Calculated properties

When polar o-ZrO2 with 3.12% of the cations replaced by Ca and 1.56% of the O sites left vacant as compensation ((111) film at +1% biaxial strain, one quasi-random Zr31CaO63 cell, single domain, axis 1 the long one and 3 along the polarization as counted from fluorite) is calculated with r²SCAN+rVV10 (remark: not checked against measurements), the elastic constant C11 is 330 GPa, the elastic constant C22 is 367 GPa, the elastic constant C33 is 368 GPa, the elastic constant C23 is 120 GPa, the elastic constant C13 is 100 GPa and the elastic constant C12 is 128 GPa.
We ran r²SCAN+rVV10 on polar o-HfO2 with 12.5% of the cations replaced by Er and 3.12% of the O sites left vacant as compensation (stress-free, one quasi-random Hf28Er4O62 cell, single domain, axis 1 the long one and 3 along the polarization as counted from fluorite) (remark: not checked against measurements) and found that its elastic constant C11 is 351 GPa, its elastic constant C22 is 390 GPa, its elastic constant C33 is 393 GPa, its elastic constant C23 is 134 GPa, its elastic constant C13 is 118 GPa and its elastic constant C12 is 151 GPa.
When wurtzite BeO alloyed with Zn at 33.3% of the cation sites (stress-free, one quasi-random Be32Zn16O48 cell, single domain) is calculated with r²SCAN+rVV10 (remark: not checked against measurements), the elastic constant C11 is 328 GPa, the elastic constant C12 is 133 GPa, the elastic constant C13 is 114 GPa, the elastic constant C33 is 352 GPa and the elastic constant C44 is 88 GPa.
When polar o-Hf0.5Zr0.5O2 with 3.12% of the cations replaced by Ba and 1.56% of the O sites left vacant as compensation ((001) film at +3% biaxial strain, one quasi-random Zr16Hf15BaO63 cell, single domain, axis 1 the long one and 3 along the polarization as counted from fluorite) is calculated with LDA (remark: not checked against measurements), the elastic constant C11 is 215 GPa, the elastic constant C22 is 327 GPa, the elastic constant C33 is 316 GPa, the elastic constant C23 is 97 GPa, the elastic constant C13 is 66 GPa and the elastic constant C12 is 51 GPa.
When wurtzite Zn0.67Mg0.33O with 2.08% of the anions replaced by Se (stress-free, one quasi-random Zn32Mg16O47Se cell, single domain) is calculated with r²SCAN+rVV10 (remark: not checked against measurements), the elastic constant C11 is 203 GPa, the elastic constant C12 is 121 GPa, the elastic constant C13 is 107 GPa, the elastic constant C33 is 191 GPa and the elastic constant C44 is 42 GPa.
When Pca2_1 Hf0.5Zr0.5O2:(Al,Sc) with 6.25% Al and 6.25% Sc on the cation sublattice and 3.12% charge-compensating V_O on the O sublattice (stress-free, one quasi-random Hf14Zr14Al2Sc2O62 cell, single domain, axis 1 the long one and 3 along the polarization as counted from fluorite) is calculated with r²SCAN+rVV10 (remark: not checked against measurements; a more distorted form of the stress-free polar phase is lower), the elastic constant C11 is 329 GPa, the elastic constant C22 is 382 GPa, the elastic constant C33 is 368 GPa, the elastic constant C23 is 123 GPa, the elastic constant C13 is 94 GPa and the elastic constant C12 is 132 GPa.
When polar orthorhombic (Pca21) Hf0.5Zr0.5O2 with Be on 3.12% of the cation sites and compensating vacancies on 1.56% of the O sites ((001) film at -2% biaxial strain, one quasi-random Zr16Hf15BeO63 cell, single domain, axis 1 the long one and 3 along the polarization as counted from fluorite) is calculated with r2SCAN (remark: not checked against measurements), the elastic constant C11 is 415 GPa, the elastic constant C22 is 390 GPa, the elastic constant C33 is 403 GPa, the elastic constant C23 is 140 GPa, the elastic constant C13 is 123 GPa and the elastic constant C12 is 179 GPa.
We ran r2SCAN on Sr-Ge co-doped wurtzite AlN with 8.33% Sr and 8.33% Ge on the cation sites (stress-free, one quasi-random Al40Sr4Ge4N48 cell, single domain) (remark: not checked against measurements) and found that its elastic constant C11 is 331 GPa, its elastic constant C12 is 124 GPa, its elastic constant C13 is 104 GPa, its elastic constant C33 is 329 GPa and its elastic constant C44 is 98 GPa.